| compound | space group | functional | magnetic moment [μB per atom] |
|---|---|---|---|
| Ga3PdBa2 | Pmm2, orthorhombic | r2SCAN | 0.00 |
| Pt6NiBa2P | R-3m, rhombohedral | r2SCAN | 0.10 |